First-principles data

When dissociation of adsorbed SiF<sub>2</sub>I into adsorbed SiF<sub>2</sub> and an adsorbed I atom on Ni-terminated δ-Ni<sub>2</sub>Si(100) (axes b < a < c) is calculated with harmonic transition-state theory on optB88-vdW//rev-vdW-DF2 (remark: the same calculation in rev-vdW-DF2 missed its lab check on barriers), the log₁₀(k_−1/s⁻¹), reverse step, per site with θ = 1 for each reacting adsorbate, T = 300 °C is 9.7.
We ran harmonic transition-state theory on r²SCAN+rVV10//rev-vdW-DF2 on the reaction Al(CH3)I* → AlI* + CH3* on Al-terminated Al3Ta(110) (remark: the same calculation in rev-vdW-DF2 missed its lab check on barriers; the surface itself rearranges; the saddle has no imaginary mode on a rigid slab) and found that its log₁₀(k_−1/s⁻¹), reverse step, per site with θ = 1 for each reacting adsorbate, T = 300 °C is 11.0.
We ran harmonic transition-state theory on optB88-vdW//rev-vdW-DF2 on the reaction CH3OH* → CH2OH* + H* on Al-terminated Al3Ti(110) (remark: the same calculation in rev-vdW-DF2 missed its lab check on barriers; a lower minimum than the products' lies just after the saddle) and found that its log₁₀(k_−1/s⁻¹), reverse step, per site with θ = 1 for each reacting adsorbate, T = 300 °C is 1.0.
When the H-transfer step from adsorbed CH<sub>3</sub>CHCH<sub>2</sub> to the Cu(111) surface, CH<sub>3</sub>CHCH<sub>2</sub>* → CH<sub>3</sub>CHCH* + H* is calculated with harmonic transition-state theory on RPBE//rev-vdW-DF2, the log₁₀(k_−1/s⁻¹), reverse step, per site with θ = 1 for each reacting adsorbate, T = 300 °C is 7.0 and the log10 of the reaction probability per incident gas molecule at 300 °C is -17.9.